DFT results

## TaNbRh6 in P4/mmm, -4.5% biaxial strain parallel to (001)
PBEsol results
reflectance at 589 nm: 60.94 %
extinction coefficient at 589 nm: 3.962
refractive index at 193 nm: 0.923
extinction coefficient at 193 nm: 2.377

## Zr2MoSiC4 in P3m1
r²SCAN results
reflectance at 589 nm: 34.91 %
refractive index at 589 nm: 3.561
extinction coefficient at 589 nm: 1.040
refractive index at 193 nm: 1.761
extinction coefficient at 193 nm: 2.207

## RhCo3Ag3Au in P-4m2, using the RhCo3Ag3Cu cell parameters
BEEF-vdW results
reflectance at 589 nm: 67.22 %
refractive index at 589 nm: 2.296
extinction coefficient at 589 nm: 4.141
refractive index at 193 nm: 1.101
extinction coefficient at 193 nm: 1.528

## Cd3HgS3Se in P4/mmm
SOGGA results
reflectance at 589 nm: 33.95 %
refractive index at 589 nm: 3.720
extinction coefficient at 589 nm: 0.501
refractive index at 193 nm: 1.230
extinction coefficient at 193 nm: 1.776

## Pd5PbAs in P4/mmm, -2.4% biaxial strain parallel to (001)
OFR2 results
reflectance at 589 nm: 64.29 %
refractive index at 589 nm: 2.870
extinction coefficient at 589 nm: 4.143
refractive index at 193 nm: 1.464
extinction coefficient at 193 nm: 1.794

## Ga4NP3 in P3m1, uniaxially strained by +2% along [1-100]
EV93 results
reflectance at 589 nm: 28.04 %
refractive index at 589 nm: 3.236
extinction coefficient at 589 nm: 0.211
refractive index at 193 nm: 1.785
extinction coefficient at 193 nm: 2.794

## Ti2TaAl3 in Cmmm, -3.6% uniaxial strain along [100]
PBEsol results
reflectance at 589 nm: 51.77 %
refractive index at 589 nm: 3.148
extinction coefficient at 589 nm: 2.984
refractive index at 193 nm: 1.903
extinction coefficient at 193 nm: 2.810

## Cd3SbBr3 in Pm-3m, -3.6% biaxial strain parallel to (111)
r²SCAN results
reflectance at 589 nm: 25.43 %
refractive index at 589 nm: 2.810
extinction coefficient at 589 nm: 0.747
refractive index at 193 nm: 1.481
extinction coefficient at 193 nm: 1.232

## MgCuSTe in P4/mmm, pressure: 3 GPa
PBEsol results
remark: doubtful
reflectance at 589 nm: 14.68 %

## In3Ga5N5As3 in Pmm2
PBEsol results
reflectance at 589 nm: 28.44 %
refractive index at 589 nm: 3.209
extinction coefficient at 589 nm: 0.469
extinction coefficient at 193 nm: 2.122

## Ti3Fe4Sn in P4/mmm
r²SCAN results
reflectance at 589 nm: 56.12 %
refractive index at 193 nm: 1.236

## Ba2CuO3 in Immm
GAM results
reflectance at 589 nm: 11.13 %
refractive index at 589 nm: 1.987
extinction coefficient at 589 nm: 0.148
refractive index at 193 nm: 2.170
extinction coefficient at 193 nm: 0.752

## MnFe3N4 in P-43m
AM05 results
reflectance at 589 nm: 67.07 %
refractive index at 589 nm: 3.144
extinction coefficient at 589 nm: 4.584
refractive index at 193 nm: 1.252
extinction coefficient at 193 nm: 1.706

## W2Ir3Co3 in Pm
r²SCAN results
reflectance at 589 nm: 61.31 %
refractive index at 589 nm: 5.475
extinction coefficient at 589 nm: 3.832
refractive index at 193 nm: 1.251
extinction coefficient at 193 nm: 2.568

## CuScSnSe4 in Imma
PBEsol results
reflectance at 589 nm: 36.63 %
refractive index at 589 nm: 3.401
extinction coefficient at 589 nm: 1.449
refractive index at 193 nm: 1.549
extinction coefficient at 193 nm: 1.995

## TaCo3 in R-3m
PBEsol results
reflectance at 589 nm: 62.58 %
refractive index at 589 nm: 5.336
extinction coefficient at 589 nm: 4.109
refractive index at 193 nm: 1.293
extinction coefficient at 193 nm: 2.635

## Ca2CdSn in Fm-3m
PBEsol results
reflectance at 589 nm: 54.30 %
refractive index at 589 nm: 2.463
extinction coefficient at 589 nm: 3.093
refractive index at 193 nm: 0.678
extinction coefficient at 193 nm: 1.429

## LaY2RhPd2In3 in Amm2
PBEsol results
reflectance at 589 nm: 49.29 %
refractive index at 589 nm: 2.893
extinction coefficient at 589 nm: 2.768
refractive index at 193 nm: 1.133
extinction coefficient at 193 nm: 1.774

## α-NbPd3, -2.4% biaxial strain parallel to (001)
PBEsol results
reflectance at 589 nm: 54.45 %
refractive index at 589 nm: 4.866
extinction coefficient at 589 nm: 2.885
refractive index at 193 nm: 0.923
extinction coefficient at 193 nm: 2.304

## TaAg in Pm-3m
AM05 results
reflectance at 589 nm: 52.95 %
refractive index at 589 nm: 2.468
extinction coefficient at 589 nm: 2.992
refractive index at 193 nm: 1.991
extinction coefficient at 193 nm: 2.495

## CuZnSi2O6 in P3m1
r²SCAN results
reflectance at 589 nm: 15.02 %
refractive index at 589 nm: 2.196
extinction coefficient at 589 nm: 0.351
refractive index at 193 nm: 1.865
extinction coefficient at 193 nm: 0.446

## LaY5Sc2O12 in P1
HSE06+BSE results
reflectance at 589 nm: 12.04 %
refractive index at 589 nm: 2.063

## WRh3 in P63/mmc
MS1 results
reflectance at 589 nm: 62.61 %
refractive index at 589 nm: 5.718
extinction coefficient at 589 nm: 4.005
refractive index at 193 nm: 1.044
extinction coefficient at 193 nm: 2.575

## Ca2Si3O8 in C2/m, -1% biaxial strain parallel to (001)
HSE06+BSE results
reflectance at 589 nm: 8.609 %
refractive index at 589 nm: 1.831

## ZrNb2Ti3Ge2Si in Amm2
optB86b-vdW results
reflectance at 589 nm: 54.68 %
refractive index at 589 nm: 2.643
extinction coefficient at 589 nm: 3.171
refractive index at 193 nm: 1.718
extinction coefficient at 193 nm: 2.055

## AuCd2SnBi in P3m1
SCAN+rVV10 results
reflectance at 589 nm: 82.95 %
refractive index at 589 nm: 1.374
extinction coefficient at 589 nm: 5.159
refractive index at 193 nm: 0.612
extinction coefficient at 193 nm: 1.726

## AlB3N3P in Amm2
SCAN results
remark: doubtful
reflectance at 589 nm: 10.46 %
refractive index at 589 nm: 1.888
extinction coefficient at 589 nm: 0.308

## CrRh2Pb in I4/mmm
revTPSS results
reflectance at 589 nm: 64.84 %
refractive index at 589 nm: 3.934
extinction coefficient at 589 nm: 4.518
refractive index at 193 nm: 1.608
extinction coefficient at 193 nm: 1.948

## RbIrF6 in R-3m
PBEsol results
remark: doubtful: two programs disagree under PBEsol
reflectance at 589 nm: 9.926 %
refractive index at 589 nm: 1.920
refractive index at 193 nm: 2.309
extinction coefficient at 193 nm: 0.332

## Co4N in Pm-3m, at 16 GPa
PBEsol results
remark: doubtful: two programs disagree under PBEsol
reflectance at 589 nm: 57.39 %
extinction coefficient at 589 nm: 3.319
extinction coefficient at 193 nm: 1.779

## AgCu2GaS4 in Pmn21, uniaxially strained by -3% along [001]
PBEsol results
reflectance at 589 nm: 4.776 %
refractive index at 589 nm: 1.440
extinction coefficient at 589 nm: 0.308
refractive index at 193 nm: 2.235
extinction coefficient at 193 nm: 1.555

## SbBi3 in Im-3m
LAK results
reflectance at 589 nm: 97.28 %
refractive index at 589 nm: 0.185
extinction coefficient at 589 nm: 5.085
refractive index at 193 nm: 2.154
extinction coefficient at 193 nm: 1.065